Calculated properties

We ran r2SCAN+rVV10 on r2SCAN geometries on cleavage through a sheet of Cd on Cu sites in the (111) plane of Cu (Fm-3m) (4.52 Cd per nm² or 1 per 4 primitive cells of the plane, neutral cell, cut between atomic planes 2.06 Å apart) (remark: not checked against measurements) and found that its change in the work of rigid separation from the pure host value, per cadmium atom is -0.67 eV, its rigid-block cohesive strength estimated at the separation of maximum traction in r2SCAN is 20.7 GPa and its relative change in maximum cleavage stress with respect to the pristine crystal, estimated at the separation where the r²SCAN traction peaks is -13.9 %.